Crystal & Case & Functional & Remark & Result \\
\hline
tetragonal P42/nmc Hf$_{0.5}$Zr$_{0.5}$O$_{2}$ with Bi substituting 12.5% of the cation sites and charge-compensating vacancies on 3.12% of the O sites & zero stress, one Hf$_{14}$Zr$_{14}$Bi$_{4}$O$_{62}$ special quasirandom structure (SQS) & r²SCAN+rVV10 & not checked against measurements; the tetragonal cell is distorted, and is tetragonal only on average & calculated band gap (counting any defect levels) 3.65 eV \\
wz-Al$_{0.75}$Sc$_{0.25}$N with a cation-site La concentration of 8.33% & Al$_{32}$Sc$_{12}$La$_{4}$N$_{48}$ SQS (one configuration), (0001) film strained biaxially by -2%, homogeneous +P to -P or reverse switching through the layered hexagonal structure & HSE06 on r²SCAN+rVV10 geometries & - & calculated band gap (at the transition state) 2.73 eV \\
a 3-layer stack of BN in Ab Ca Ab stacking & sites lettered from the bottom, anions in capitals & LDA & not checked against measurements & calculated band gap 4.28 eV \\
ZrO$_{2}$ (polar orthorhombic Pca2₁) doped with Sr on 3.12% of the cation sublattice and charge-balanced by vacancies on 1.56% of O sites & (001) film, +1% biaxial strain, one Zr$_{31}$SrO$_{63}$ SQS & HSE06 on r²SCAN+rVV10 geometries & not checked against measurements & calculated band gap (counting any defect levels) 5.02 eV \\
Hf$_{0.5}$Zr$_{0.5}$O$_{2}$ (polar orthorhombic Pca2₁) doped with Cd on 6.25% of the cation sublattice and charge-balanced by vacancies on 3.12% of O sites & zero stress, single Hf$_{15}$Zr$_{15}$Cd$_{2}$O$_{62}$ SQS, lowest-energy unconstrained switching path found, 32 f.u. reversed & HSE06 on r²SCAN+rVV10 geometries & - & calculated band gap (at the transition state) 4.70 eV \\
monoclinic P21/c HfO$_{2}$ with 6.25% cation-site Er doping and 1.56% of O sites vacant for charge compensation & epitaxially strained to the (001) plane of the polar phase at 0% biaxial strain, in its own lowest-energy orientation, single Hf$_{30}$Er$_{2}$O$_{63}$ SQS & r²SCAN+rVV10 & not checked against measurements; 4f levels left out & calculated band gap (counting any defect levels) 4.23 eV \\
a (001) superlattice of rutile TiO2 and GeO2 & 3 and 3 cation planes in turn, stress-free, space group Amm2 & DD-PBE0 on r²SCAN+rVV10 geometries & not checked against measurements & calculated band gap 3.47 eV \\
non-polar orthorhombic Pbcn polymorph of HfO$_{2}$ with 3.12 cat.% Sn and uncompensated vacancies on 3.12% of O sites & zero stress, one Hf$_{31}$SnO$_{62}$ special quasirandom structure (SQS) & HSE06 on r²SCAN+rVV10 geometries & not checked against measurements & calculated band gap (counting any defect levels) 2.64 eV \\
wz-AlN with a cation-site In concentration of 16.7% & (0001) film, +3% biaxial strain, one Al$_{40}$In$_{8}$N$_{48}$ SQS & r²SCAN+rVV10 & the same calculation in HSE06 missed its lab check & calculated band gap (counting any defect levels) 2.99 eV \\
antipolar orthorhombic Pbca Hf$_{0.5}$Zr$_{0.5}$O$_{2}$ & epitaxially strained to the (111) plane of the polar phase at +1% biaxial strain, in its own lowest-energy orientation, single Hf$_{16}$Zr$_{16}$O$_{64}$ SQS & HSE06 on r²SCAN+rVV10 geometries & not checked against measurements & calculated band gap 5.58 eV \\
zinc blende Ga$_{0.75}$Sc$_{0.25}$N doped with 2.08% Lu on the cation sites & zero stress, one Ga$_{35}$Sc$_{12}$LuN$_{48}$ special quasirandom structure (SQS) & LDA & the same calculation in HSE06 missed its lab check & calculated band gap (counting any defect levels) 2.52 eV \\
monoclinic (P21/c) Hf0.5Zr0.5O2 with Y on 6.25% of the cation sites and compensating vacancies on 1.56% of the O sites & clamped to the polar phase's (001) plane at +3% biaxial strain, in its own lowest orientation, one quasi-random Hf15Zr15Y2O63 cell & HSE06 on r²SCAN+rVV10 geometries & not checked against measurements & calculated band gap (counting any defect levels) 5.26 eV \\
ZrO$_{2}$ (polar orthorhombic Pca2₁) doped with Lu on 6.25% of the cation sublattice and charge-balanced by vacancies on 1.56% of O sites & (111) film, 0% biaxial strain, one Zr$_{30}$Lu$_{2}$O$_{63}$ SQS & HSE06 on r²SCAN+rVV10 geometries & not checked against measurements & calculated band gap (counting any defect levels) 4.85 eV \\
polar orthorhombic (Pca21) Hf$_{0.5}$Zr$_{0.5}$O$_{2}$ with Ti on 12.5% of the cation sites & zero external stress, single Hf$_{14}$Zr$_{14}$Ti$_{4}$O$_{64}$ SQS cell, concerted ferroelectric switching by O migration across the cation layers via Pbcm & HSE06 on r²SCAN+rVV10 geometries & - & calculated band gap (at the transition state) 4.66 eV \\
antipolar orthorhombic ZrO$_{2}$ (space group Pbca) in which lanthanum and silicon substitute for 6.25% and 3.12% of the cations, respectively, and 1.56% of the oxygen sites are left empty to compensate & zero stress, one Zr$_{29}$La$_{2}$SiO$_{63}$ special quasirandom structure (SQS) & LDA & not checked against measurements & calculated band gap (counting any defect levels) 3.60 eV \\
3-layer stack of WSi2N4 in AbBcBbA BcCaCcB AbBcBbA stacking & registry given bottom first, anions in caps & rev-vdW-DF2 with spin-orbit coupling & not checked against measurements & calculated band gap 1.89 eV \\
wz-Al$_{0.67}$Sc$_{0.33}$N with a cation-site Ga concentration of 16.7% & zero stress, single Al$_{24}$Sc$_{16}$Ga$_{8}$N$_{48}$ SQS, lowest-energy unconstrained switching path found, 48 f.u. reversed & HSE06 on r²SCAN+rVV10 geometries & - & calculated band gap (at the transition state) 4.10 eV \\
tetragonal P42/nmc Hf$_{0.5}$Zr$_{0.5}$O$_{2}$ with Yb substituting 18.8% of the cation sites and charge-compensating vacancies on 4.69% of the O sites & zero stress, one Hf$_{13}$Zr$_{13}$Yb$_{6}$O$_{61}$ special quasirandom structure (SQS) & HSE06 on r²SCAN+rVV10 geometries & not checked against measurements; nearer to cubic than to tetragonal; 4f levels left out & calculated band gap (counting any defect levels) 5.54 eV \\
ZrO$_{2}$ (polar orthorhombic Pca2₁) doped with Mg on 3.12% of the cation sublattice and charge-balanced by vacancies on 1.56% of O sites & (111) film, -3% biaxial strain, one Zr$_{31}$MgO$_{63}$ SQS & r²SCAN+rVV10 & not checked against measurements & calculated band gap (counting any defect levels) 4.04 eV \\
Hf$_{0.5}$Zr$_{0.5}$O$_{2}$ (polar orthorhombic Pca2₁) doped with Mg on 6.25% of the cation sublattice and charge-balanced by vacancies on 3.12% of O sites & zero stress, one Hf$_{15}$Zr$_{15}$Mg$_{2}$O$_{62}$ special quasirandom structure (SQS) & HSE06 on r²SCAN+rVV10 geometries & not checked against measurements & calculated band gap (counting any defect levels) 5.37 eV \\
wz-AlN with a cation-site Y concentration of 8.33% & (0001) film, -3% biaxial strain, one Al$_{44}$Y$_{4}$N$_{48}$ SQS & HSE06 on r²SCAN+rVV10 geometries & this method missed its lab check & calculated band gap (counting any defect levels) 5.16 eV \\
Pca21-phase Hf$_{0.5}$Zr$_{0.5}$O$_{2}$ doped with 3.12% Ga and 3.12% Sc (cation-site basis) and containing 1.56% compensating O vacancies (O-site basis) & zero external stress, single Hf$_{15}$Zr$_{15}$GaScO$_{63}$ SQS cell, concerted ferroelectric switching by O migration across the cation layers via Pbcm & HSE06 on r²SCAN+rVV10 geometries & - & calculated band gap (at the transition state) 4.93 eV \\
wurtzite AlN with Li on 2.08% of the cation sites and Hf on 4.17% of the cation sites & stress-free, one quasi-random Al45Hf2LiN48 cell & HSE06 & this method missed its lab check & calculated band gap (counting any defect levels) 4.63 eV \\
wz-GaN with a cation-site B concentration of 8.33% & Ga$_{44}$B$_{4}$N$_{48}$ SQS (one configuration), (0001) film strained biaxially by +1%, homogeneous +P to -P or reverse switching through the layered hexagonal structure & HSE06 on r²SCAN+rVV10 geometries & - & calculated band gap (at the transition state) 3.43 eV \\